At the r2SCAN+rVV10 level, Fd-3m NdMg2(111) on Pn-3m Cu2O(111) shows a smallest cross-interface atomic separation of 2.23 Å and an interface dipole of -0.823 eV.

According to r2SCAN+rVV10 with HSE06 band edges, the ZrO2(100) (polar orthorhombic hafnia structure)/TiAl(101) interface has a ΦBn of 1.12 eV.